Computed values

Heusler Co2FeSi, +0.75% (001) biaxial strain by r²SCAN+SOC → theoretical band gap 0.00 eV
Sc3In2GaN6 (scandium indium gallium nitride) in P3m1, no. 156 by rev-vdW-DF2 → atomic volume 14.4 Å³/atom